A substitutional P impurity (P_Ru) in hcp ruthenium [No. 194] was studied in DFT-PBEsol (remark: this method missed its lab check), where its relaxation volume equals -1.4 Å³, its slope of the formation energy with tensile biaxial strain in the (001) plane equals 48 meV/% and its slope of the formation energy with tensile strain under uniaxial stress along [100] equals 18 meV/%. Within harmonic transition-state theory on optB88-vdW//rev-vdW-DF2, surface decomposition of SiBrI2* to SiI2* + Br* on the Si termination of tetragonal-phase MoSi2(112) (remark: the same calculation in rev-vdW-DF2 missed its lab check on barriers; a pose with a barely broken bond is lower; the surface itself rearranges) is found to have a log10 of the backward rate constant in s⁻¹ (300 °C, per site at unit coverages) of 4.7. the gas-phase reaction MoCl3(OH)2 → MoCl3(OH) + OH was studied in ωB97M(2)//PBE0-D3(BJ) (remark: not checked against measurements), where its bond dissociation enthalpy at 298 K equals 288.3 kJ/mol. Within DFT (r2SCAN), a Ga atom (neighbours O at 1.81, 1.85, 1.88 and 1.89 Å; nearest metal Ga at 3.00 Å; 2.45 Å from the defect) at an O vacancy (charge +2; the missing O was bonded to 2 Ga; nearest metals Ga at 2.4 Å, Ga at 2.7 Å, Ga at 3.0 Å, Ga at 3.3 Å and Ga at 3.5 Å) in glassy Ga2O3 (remark: such values missed their lab check; a learned potential made the glass) is found to have a quadrupole coupling C_Q of ⁷¹Ga of -20.9 MHz and a field-gradient asymmetry η of 0.45. The reaction Ru(tmm)(CO)3 → Ru(tmm)(CO)2* + CO (Ru(tmm)(CO)3 = tricarbonyl(trimethylenemethane)ruthenium) on amorphous Ta2O5 film surface with an areal OH density of 4.7/nm² (1.27 nm² cell, gas at 10 Pa) was studied in transition-state theory on ωB97M-V//r²SCAN+rVV10 (remark: not checked against measurements; one patch of a glass that a learned potential made; the slab has a lower form), where its Arrhenius activation energy of desorption of the gaseous product (250 °C) equals 0.18 eV and its log10 of the rate constant of desorption of the gaseous product in s⁻¹ (250 °C) equals 12.6. the Mo(111) surface step from MoO(acac)* to Mo(acac)* + O* (acac: acetylacetonate) was studied in harmonic transition-state theory on rev-vdW-DF2 (remark: this method missed its lab check on barriers), where its log10 of the forward rate constant in s⁻¹ (200 °C) equals 4.4, its log10 of the forward rate constant in s⁻¹ (300 °C) equals 5.9, its log10 of the forward rate constant in s⁻¹ (400 °C) equals 7.0 and its log10 of the backward rate constant in s⁻¹ (300 °C, per site at unit coverages) equals 7.7. Within ωB97M-V//ωB97X-D3(BJ), the gas-phase electron-impact dissociative ionization e + InCl2Br → InCl2⁺ + Br + 2e (remark: not checked against measurements) is found to have a thermochemical threshold energy at 0 K of 11.22 eV. A vacancy on In's site in zinc-blende InAs [F-43m] (charge -3, no free-carrier scattering, 1e20 defects/cm³) was studied in PBEsol (partly with r²SCAN force constants) + T-matrix and Boltzmann transport (remark: the same calculation in r2SCAN missed its lab check on dopants that give free carriers; the defect's scattering is probably a little low; from a small supercell, whose images affect the defect strongly; the host's gap nearly or wholly closes in this functional; a lower structure may have been missed; this charge state may not be the stable one), where its mean phonon-defect scattering rate (0.5 THz) equals 1.3 ns⁻¹, its mean phonon-defect scattering rate (1 THz) equals 49 ns⁻¹, its mean phonon-defect scattering rate (1.5 THz) equals 85 ns⁻¹ and its mean phonon-defect scattering rate (2 THz) equals 96 ns⁻¹. C on N's site next to C on Si's site in beta-Si3N4 [P63/m] (charge +1, C1 symmetry, atom: the defect's C nearest to N, with 3 N and 1 C as neighbours) was studied in DFT (r2SCAN) (remark: the structure may be metastable in r2SCAN), where its on-site force constant (stiffest axis, with all other atoms held) equals 31.8 eV/Å², its on-site force constant (middle axis, with all other atoms held) equals 25.6 eV/Å² and its on-site force constant (softest axis, with all other atoms held) equals 22.7 eV/Å². Within transition-state theory on rev-vdW-DF2//r²SCAN+rVV10, the reaction O-H* + MoCl5 → O-MoCl4* + HCl at a full inhibitor layer of acetic acid (bound by AcOH + OH* → C2H3O2* + H2O; 0.7 per nm²) on methylated amorphous SiO2 with 2.8 Si-CH3/nm² and 1.4 OH/nm² (model of SiOCH) (1.45 nm² cell, gas at 10 Pa) (remark: not checked against measurements; one patch of a glass that a learned potential made; the slab may have a lower form; with estimated vibrations) is found to have a log10 of the rate constant of the reaction from the adsorbed state in s⁻¹ (400 °C) of -2.7. Within r²SCAN molecular dynamics, the recoil ejection of SiH from the surface of H-terminated Si(110) (one H per surface Si atom) (kick along the outward normal to the group SiH as a whole, which has 3 Si-Si bonds to the surface and whose Si lies 1.22 Å below the highest atom, 1.25 nm² cell at 0 K, one trajectory after a recoil of 10.53 eV) is found to have a magnetic moment within the SiH's atomic spheres (at 6.55 fs) of 0.00 μB, a magnetic moment within the SiH's atomic spheres (at 13.41 fs) of 0.00 μB, a magnetic moment within the SiH's atomic spheres (at 21.27 fs) of 0.20 μB, a magnetic moment within the SiH's atomic spheres (at 29.22 fs) of 0.26 μB, a magnetic moment within the SiH's atomic spheres (at 42.22 fs) of 0.19 μB and a magnetic moment within the SiH's atomic spheres (at 55.64 fs) of 0.09 μB. Within HSE06 ΔSCF on r²SCAN+rVV10 geometries, an O atom (in C2H3O2; bonded to C, and to Zr of the surface; one of 2 alike) of reacted acetic acid (split into C2H3O2 (on Zr) and H (on O)) on bare monoclinic ZrO2(-111) (coverage 0.75 per nm²) (remark: not checked against measurements; other products may be lower) is found to have a core-level O 1s binding-energy shift (relative to O bonded to C in gaseous AcOH) of -1.09 eV. Within PBE0-D3(BJ)//ωB97X-D3(BJ), the SbO2⁺ + OH⁻ channel in the electron-impact ion-pair dissociation of gas-phase SbO2(OH) (remark: not checked against measurements; a ground state's spin is unsure) is found to have a thermochemical threshold energy at 0 K of 11.07 eV. Within harmonic transition-state theory on RPBE//rev-vdW-DF2, breakdown of Al(CH2CHCH2)(C2H5) already adsorbed on Al/Rh-terminated RhAl(110) into Al(CH2CHCH2)* and C2H5* (remark: the path may not begin at the reactant's pose) is found to have a log10 of the backward rate constant in s⁻¹ (300 °C, per site at unit coverages) of 7.8. the electron-induced dipolar dissociation of gaseous H2SO4 into HOSO3⁻ and H⁺ (parent molecule: sulfuric acid) was studied in r²SCAN-D4//ωB97X-D3(BJ) (remark: not checked against measurements), where its thermochemical threshold energy at 0 K equals 13.50 eV. Within ωB97M-V//ωB97X-D3(BJ), the gas-phase reaction CoCp(CO)2 + Si(NH2)4 → Co(NHSi(NH2)3)(CO)2 + CpH (second reactant: a molecular model of an amino group; surface modeled: silicon nitride) (remark: another of the model's groups binds in the highest saddle, which may lie too low) is found to have a Eckart tunneling factor at the highest transition state (100 °C, triplet path) of 1.9, a Eckart tunneling factor at the highest transition state (200 °C, triplet path) of 1.5, a Eckart tunneling factor at the highest transition state (300 °C, triplet path) of 1.3 and a Eckart tunneling factor at the highest transition state (400 °C, triplet path) of 1.2. Within PBE0-D3(BJ), gaseous MgFCl is found to have a dipole moment of 0.07 D, a HOMO energy of -9.04 eV, a calculated HOMO-LUMO gap of 7.25 eV, a zero-point energy of 8.8 kJ/mol, a standard entropy at 298 K of 265 J/(mol K) and a harmonic wavenumber of the strongest infrared band of 136 cm-1. Within r²SCAN+rVV10, a surface O atom (bonded to 5 Al; 2.2 Å below the adsorbate-free surface's top heavy atom) beside reacted Ta(NMe2)5 (split into C8H24N4Ta (on Al and O) and C2H6N (on Al)) on bare (0001) surface of α-Al2O3 (coverage 0.73 per nm²) (remark: other products may be lower) is found to have a shortest bond length O-Al of 1.87 Å and a longest bond length O-Al of 2.15 Å. oxygen-deficient Y-doped rutile TiO2 (2 Ti-site Y and 1 O vacancy in 24 f.u.) (lowest arrangement found, stress-free, space group P1, the ideal rutile cell's axes a ≤ b) was studied in r²SCAN+rVV10 (remark: not checked against measurements; the rutile cell can't hold a distortion that may lower it), where its lattice constant a equals 4.637 Å, its lattice constant b equals 4.644 Å, its lattice constant c equals 3.013 Å, its volume per formula unit equals 32.41 Å³ and its largest deviation of a cell angle from 90° equals 2.2 degrees. Within ωB97M-V//ωB97X-D3(BJ), the gas-phase dissociation GeH3(NCO)⁺ → GeH3 + NCO⁺ (remark: not checked against measurements) is found to have a dissociation energy at 0 K of 5.42 eV. Within ωB97X-D3(BJ), gaseous BiH3⁺ (doublet, rearranged, cation of: bismuth trihydride) is found to have a zero-point energy of 0.506 eV. the gas-phase dissociative ionization e⁻ + Rh(acac)(chd) → Rh(chd) + acac⁺ (rearranged) + 2 e⁻ (acac: acetylacetonato, chd: 1,3-cyclohexadiene) was studied in B2GP-PLYP-D3(BJ)//ωB97X-D3(BJ) (remark: not checked against measurements), where its thermochemical threshold energy at 0 K equals 13.17 eV. the reactant complex of the gas-phase reaction Hf(CH3O)(MeCp)2(CH3) + Si(OH)(NH2)3 → Hf(OSi(NH2)3)(CH3O)(MeCp)2 + CH4 (singlet; second reactant: a molecular model of a silanol on nitride; surface modeled: silicon nitride) was studied in ωB97X-D3(BJ), where its H-C distance (bond that the reaction forms) equals 3.24 Å and its H-C Mayer bond order (bond that the reaction forms) equals 0.00. a freestanding (001)-oriented nonpolar Pbcn Hf0.5Zr0.5O2 thin film with a thickness of 6 cation layers (indexed on a 5.0 × 5.7 × 5.2 Å cell, Hf and Zr in alternate planes, with 2 H2O taken up on each face per 28 Å² cell) was studied in HSE06 on r²SCAN+rVV10 geometries (remark: this method missed its lab check; sensitive to the arrangement of H; the k-mesh can miss a band edge), where its ionisation energy (from the bulk band edge, mean of both faces) equals 7.81 eV.